Simulation summary

We ran r2SCAN on monoclinic BaSrH2F6 [C2/c] and found that its valence-band hole effective mass at an angle of 4° to the reciprocal axis c* is 7.2 m₀, its effective hole mass parallel to b is 15 m₀ and its hole mass 4° off the a-axis is 22 m₀.